r2SCAN+rVV10 predicts that monoclinic SnGeS3 (P2_1/c, #14) has an electron effective mass parallel to the layers of 0.83 m₀, a m*_DOS (electrons) of 1.5 m₀, a Nc at 300 K of 4.6e+19 per cm³, an energy separation between the two lowest conduction bands of 0.01 eV, a hole eff. mass of 0.70 m₀ and an in-plane hole mass of 0.55 m₀.